Compound & Symmetry & Case & Functional & Remark & Formation energy [eV] \\
\hline
CrSi & P4/nmm & neutral interstitial C, 32-atom cell, Cr-rich & PET-OMat-S (machine-learned potential) & - & 2.07 \\
InGaPSb & I212121 & neutral P-on-Ga antisite, 32-atom cell, from the pure elements & DFT-LDA & doubtful: it includes the strain energy of another functional's geometry & 1.89 \\
Ge$_7$Si$_4$C & Cm & neutral missing Ge atom (site 4 of 7), 36-atom cell, from the pure elements & PET-OMAD-S (machine-learned potential) & - & 2.99 \\
Sc$_5$As$_4$Se & I4/m & neutral Sc self-interstitial, 30-atom cell, from the pure elements & r2SCAN-L & doubtful: it includes the strain energy of another functional's geometry & 4.56 \\
HfTi$_4$Se$_8$Te$_2$ & P$\bar{3}$m1 & neutral Ti self-interstitial, 45-atom cell, from the pure elements & PET-MAD-S 1.6 (machine-learned potential) & doubtful: it includes the strain energy of another functional's geometry & -1.22 \\
Ta$_4$Co$_7$Ag & R$\bar{3}$m & neutral missing Co atom (next to 6 Co), 36-atom cell, from the pure elements & SevenNet-l3i5 (machine-learned potential) & - & 1.73 \\
AuAlS$_2$ & P4$_2$/m & neutral missing Al atom, 32-atom cell, from the pure elements & HSE06 hybrid DFT & doubtful: it includes the strain energy of another functional's geometry & 6.28 \\
YRhPt & Imma & neutral Pt-on-Y antisite defect, 36-atom cell, from the pure elements & r2SCAN meta-GGA & - & 1.38 \\